First-principles data

cadmium hafnate (space group R3c), neutral missing O atom, 70 atoms per supercell, pure elements as reference; SevenNet-0 (machine-learned potential); defect formation energy 4.47 eV
GeSi5C5Sn (space group Cm), neutral Ge on the Si site (next to 3 C and 1 Ge), 36 atoms per supercell, pure elements as reference; PET-OMat-S+D3(BJ) (machine-learned potential); defect formation energy 0.74 eV
In3GaN4 (space group P3m1), neutral missing Ga atom, 32 atoms per supercell, pure elements as reference; PBE+D3(BJ) (remark: doubtful: it includes the strain energy of another functional's geometry); defect formation energy 6.34 eV
TiSiC2 (space group R3m), neutral missing Ti atom, 28 atoms per supercell, pure elements as reference; MACE-MPA-0 (machine-learned potential); defect formation energy 5.31 eV
HfTa2Nb2C5 (space group Cm), neutral missing C atom (next to 3 Nb and 3 Ta), 30 atoms per supercell, pure elements as reference; r2SCAN+SOC (remark: doubtful: it includes the strain energy of another functional's geometry); defect formation energy 0.11 eV
MoCrAl (space group I4mm), neutral missing Mo atom, 27 atoms per supercell, pure elements as reference; RPBE (remark: doubtful: it includes the strain energy of another functional's geometry); defect formation energy 2.23 eV
Sc2Pd3Al3 (space group P-4m2), neutral Al on the Pd site (next to 6 Al, 2 Pd and 4 Sc), 32 atoms per supercell, pure elements as reference; PET-MAD-S 1.6 (machine-learned potential); defect formation energy 0.39 eV
SrCaGe (space group Pnma), neutral Ca vacancy, 24-atom cell, from the pure elements; LDA (remark: doubtful: it includes the strain energy of another functional's geometry); defect formation energy 2.73 eV